Cd2Hg3S3Se2 (space group Imm2), (010) surface, 8.5 Å film; DFT-HSE06; ionization potential 6.03 eV
Cs2Cd2OSe2 (space group C2/m), (010) surface, 6.5 Å film; DFT-PBEsol; ionization potential 4.43 eV
Sc2Ge2Te5 (space group Cm, No. 8), (010)-oriented surface, 11.7 Å thin film; DFT-r2SCAN; ionization potential 5.12 eV
Y4N2S2Se (space group C2/m, No. 12), (010)-oriented surface, 3.8 Å thin film; DFT-r2SCAN; ionization potential 5.66 eV
Cs2NbSeCl5 (space group I4mm, No. 107), (100)-oriented surface, 7.3 Å thin film; DFT-HSE06; ionization potential 6.97 eV
Ba2UCuO6 (space group I4/m, No. 87), (100)-oriented surface, 8.5 Å thin film; DFT-r2SCAN; ionization potential 4.61 eV
Rb2PuCl6 (space group P-3m1, No. 164), (10-10)-oriented surface, 18.8 Å thin film; DFT-r2SCAN; ionization potential 6.07 eV
ordered PtS0.5Se1.5, sheet; DFT (LDA) (remark: doubtful); ionization potential 6.14 eV